First-principles data

B1 C3 Ni8 (No. 89) by HSE06 (remark: doubtful: the cell and its end members may not have kept one structure) -> energy of mixing from Ni2B and Ni2C in the I4/mcm structure 23.59 meV/atom
Ni4BC (I422) by PET-OMat-S (machine-learned potential) -> energy of mixing from Ni2B and Ni2C in the I4/mcm structure 19.14 meV/atom